compound, symmetry, system, theory, average surface stress (f_xx + f_yy)/2 (positive in tension) [N/m]
Sr₂Pt₃O₈(0001) surface, No. 166, "top layer Sr, then 3 O", r²SCAN, -0.1
NiRh₃Ga₂(112̄0) surface, No. 164, "top layer NiRh₃Ga₂, then NiRh₃Ga₂", r²SCAN, 3.1
Ge₂AsS₂(201̄) surface, No. 12, "top layer S, then As", r2SCAN+rVV10, 0.8
Sc₇Pd₂Se₂(010) surface, No. 44, "top layer half a plane of ScSe₂, then Sc", r²SCAN, 0.4
YMg11Pd, C2/m, "(010) surface, ending in half a plane of Mg over 2 Mg and 2 Mg", r²SCAN, 0.2
LuCu₂(001) surface, No. 74, "top layer Lu, then 2 Cu", r²SCAN, 1.3
ZrIrSi(101) surface, No. 62, "top layer ZrSi, then Zr", r²SCAN, 1.4
Zr₅C₄N(101̄10) surface, No. 166, "top layer Zr₅C₄N, then Zr₅C₄N", r²SCAN, 2.7
LiGe(001) surface, No. 141, "top layer Li, then Ge", r²SCAN, 1.3
ScCo3Si2, P6/mmm, "(0001) surface, ending in half a plane of ScSi2 over 3 Co", r²SCAN, 1.4
θ-CuGa2, P4/mmm, "(001) surface, ending in Ga over Cu", r²SCAN, 2.2
CaPd₂Si₂(103) surface, No. 139, "top layer Pd, then Si", r²SCAN, 0.3
Y₁₀Sn₃Sb₃(101̄0) surface, No. 189, "top layer SnSb, then 2 Y", r²SCAN, 1.4
LaMg₃Zn₂(311) surface, No. 12, "top layer Zn, then Zn and La₂Mg₆", r²SCAN, 0.3
Sm₃Os(001) surface, No. 62, "top layer 2 Sm, then Sm", r²SCAN, 1.3
Ca₂PtZn₆(101̄1) surface, No. 164, "top layer Ca, then Zn", r²SCAN, 0.5